DFT results

1. aqueous hydrolysis of the Si–P bond in the SiF3–PH2 cluster model of P-doped Si, associative mechanism, in pure water, 3 extra water molecules treated explicitly: ωB97M-V/SMD//B3LYP-D4 (remark: this method missed its lab check; no saddle was found, so a constrained structure stands in for it) electronic energy of the first transition state relative to the separated reactants (Si-O forms) -15.0 kJ/mol, electronic energy of the fourth transition state relative to the separated reactants (Si-O forms) -34.4 kJ/mol
2. reaction of F⁻ with the Si(SiH3)3–Br cluster model of halogen-etched Si that breaks the Si–Br bond in water, explicit solvation by 2 further H2O, 1 mol dm⁻³ etchant, by an associative mechanism: ωB97M-V/SMD//B3LYP-D4 (remark: this method missed its lab check; no saddle was found, so a constrained structure stands in for it) electronic energy of the first transition state relative to the separated reactants (Si-F forms) -29.9 kJ/mol, electronic energy of the second transition state relative to the separated reactants (Si-Br breaks) -112.9 kJ/mol
3. aqueous cleavage of the Ge-Ge bond of GeH2-Ge on an edge of a ten-atom cage cut from germanium and capped with H, as on a (100) face (a cluster model of germanium) by HF2⁻, microsolvated by 3 additional H2O, c(etchant) = 1 mol/L, direct path without an adduct: ωB97M-V/SMD//B3LYP-D4 (remark: this method missed its lab check; no saddle was found, so a constrained structure stands in for it) electronic energy of the first transition state relative to the separated reactants (Ge-F forms, Ge-Ge breaks and 2 H transfers) 80.4 kJ/mol
4. oxidation of the In–Sb bond in the InSb cluster model InCl2(H2O)-SbH2 by H2O2 in aqueous solution, reactants plus 3 explicit H2O, etchant conc. 1 M, multistep oxidative route: ωB97M-V/SMD//B3LYP-D4 (remark: this method missed its lab check; includes the metal's uptake of water; the metal may hold too few waters) electronic energy of the first transition state relative to the separated reactants (In-O forms and 2 H transfers) 12.6 kJ/mol, electronic energy of the intermediate relative to the separated reactants (with the bond whole and a new group other than water on the metal) -16.7 kJ/mol, electronic energy of the second transition state relative to the separated reactants (Sb-O forms, In-Sb breaks and O-O breaks) 58.4 kJ/mol
5. OH⁻-induced splitting of the Si–Si linkage in SiF3-SiH3 (a molecular model of silicon) in water with N(CH3)4⁺ present, 3 additional explicit water molecules, 1 M preassociated etchant, associative pathway: ωB97M-V/SMD//B3LYP-D4 (remark: this method missed its lab check; no saddle was found, so a constrained structure stands in for it) electronic energy of the first transition state relative to the separated reactants (Si-O forms and H transfer) -22.6 kJ/mol
6. Si-H bond oxidation by CH3CO3H with HF in aqueous solution, SiH2(GeH3)-H cluster model of SiGe, 3 extra waters included explicitly, relative to the preassociated etchant at 1 M, multistep oxidation path: ωB97M-V/SMD//B3LYP-D4 (remark: this method missed its lab check; no saddle was found, so a constrained structure stands in for it) electronic energy of the first transition state relative to the separated reactants (Si-O forms and H transfer) 55.7 kJ/mol